First-principles data

We ran LDA on Co at the Σ5 (210)[001] symmetric tilt grain boundary of Rh (fcc) (sitting substitutionally on Rh positions, solute excess counted as 6.19 solute atoms per nm²) and found that its Co solute magnetic moment is 1.48 Bohr magnetons.
We ran GGA-PBEsol on Co at the Σ7 (0001) twist grain boundary in hcp Ru (substituting for Ru, 0.75 solute atoms per nm²) and found that its Co solute magnetic moment is 0.68 Bohr magnetons.
We ran GGA-PBEsol on Co substituting for Ni at the Σ3 (112)[1-10] symmetric tilt grain boundary in CsCl-type NiAl (1.24 solute atoms per nm²) (remark: the solute's site lies off the boundary plane; the functionals differ on the solute's moment) and found that its Co solute magnetic moment is 0.00 Bohr magnetons.
When Co at the Σ11 (113)[11̄0] symmetric tilt grain boundary in fcc Ir (sitting substitutionally on Ir positions, solute excess counted as 2.72 solute atoms per nm²) is calculated with LDA, the Co solute magnetic moment is 1.00 Bohr magnetons.
When Co at the Σ3 (111)[1-10] symmetric tilt grain boundary (coherent twin) in fcc Cu (substituting for Cu, 6.02 solute atoms per nm²) is calculated with GGA-PBEsol (remark: the solute's site lies off the boundary plane), the Co solute magnetic moment is 1.28 Bohr magnetons.
When Co substituting for Al at the Σ3 (111)[11̄0] symmetric tilt grain boundary in CsCl-type RuAl (solute coverage 6.49 atoms/nm²) is calculated with GGA-PBEsol, the Co solute magnetic moment is 1.50 Bohr magnetons.
When Co substituting for Al at the (211) twin boundary in θ-CuAl2 (1.36 solute atoms per nm²) is calculated with LDA (remark: may include another fault beside the boundary; the functionals differ on the solute's moment), the Co solute magnetic moment is 0.00 Bohr magnetons.
When substitutional Co on the Si site at the (112)[11̄0] symmetric tilt grain boundary of C11b MoSi₂ (solute coverage 1.22 atoms/nm²) is calculated with LDA (remark: the functionals differ on the solute's moment), the Co solute magnetic moment is 0.11 Bohr magnetons.